Task: estimate the PET-OMat-S (machine-learned potential) result for rhombohedral InGa2BSb4 [R3m] (remark: without LO-TO splitting).
Answer: highest optical phonon frequency at Γ 516 cm^-1

Task: estimate the DFT (PBEsol) result for Mg6NiGa2 [P-62m].
Answer: arithmetic mean of the Voigt and Reuss shear moduli 28.63 GPa, polycrystalline Young's modulus (Hill) 72.64 GPa, second-order elastic constant C11 102.0 GPa, second-order elastic constant C12 35.91 GPa, second-order elastic constant C13 35.81 GPa and second-order elastic constant C33 63.63 GPa

Q: What does DFT (r2SCAN) give for quaternary Heusler MnFeCoGa [F-43m] (-0.75% biaxial strain in the (001) plane)?
A: The V/N is 12.3 Å^3/atom.

Q: What does hybrid DFT (HSE06) give for V6CoPd [Pm-3]?
A: The density of states within about 0.2 eV of the Fermi energy is 0.781 states/eV per atom.

Q: What does HSE06@PBE give for orthorhombic RbAuO2 [Cmcm]?
A: The calculated energy band gap is 3.25 eV.

Q: What does DFT (PBEsol) give for FeNi2Te4 [C2/m] (+0.5% biaxial strain in the (100) plane)?
A: The lattice constant a is 12.22 Å, the cell parameter along the b axis is 3.889 Å, the unit cell dimension c is 6.625 Å, the density ρ is 8.417 g/cm³, the mean nearest-neighbour distance is 2.554 Å and the d_min(Ni–first shell) is 2.546 Å.

Task: estimate the MACE-MPA-0 (machine-learned potential) result for rhombohedral InGa2B2As5 [R3m].
Answer: heat of formation 0.08 eV atom⁻¹

Q: What does DFT (r2SCAN) give for orthorhombic BaCaAl4Se4Te4 [C222]?
A: The median optical transition energy is 5.516 eV.

Task: estimate the DFT (r2SCAN) result for trigonal CsScMnCl6 [P312].
Answer: V/N 32.3 Å^3/atom

Q: What does PET-OMat-S (machine-learned potential) give for orthorhombic CrCo2Zn3 [Cmmm]?
A: The heat of formation is 0.10 eV atom⁻¹.

Task: estimate the DFT (PBEsol) result for ScInAl2N4 [P3m1] (-2% uniaxial strain along [0001]).
Answer: softest optical mode frequency at q = 0 (negative if unstable) 86.67 cm^-1, one-third of the trace of the high-frequency dielectric tensor 5.911 and direction-averaged n(0) 2.431

Task: estimate the HSE06+D3(BJ) result for triclinic C4N5Te3 [P-1] (at 4.5 GPa).
Answer: density of states within about 0.4 eV of the Fermi energy 0.144 states/eV per atom

Task: estimate the PET-OMAD-S (machine-learned potential) result for tetragonal Ba2CdN2 [I4/mmm].
Answer: heat of formation -0.34 eV atom⁻¹

Q: What does DFT (r2SCAN) give for BaAgZn6 [P4/mmm]?
A: The V/N is 20.5 Å^3/atom.

Q: What does DFT (r2SCAN) give for hexagonal UNi2Al3 [P6/mmm] (remark: not the ground state; doubtful; without LO-TO splitting)?
A: The highest optical phonon frequency at Γ is 505 cm^-1.

Task: estimate the DFT (PBEsol) result for L12 AgCu3 [Pm-3m] (on the lattice of PdCu3).
Answer: vL (polycrystal) 5.131 km/s, transverse elastic wave velocity in the polycrystal 2.433 km/s and Debye characteristic temperature from elastic data 354.0 K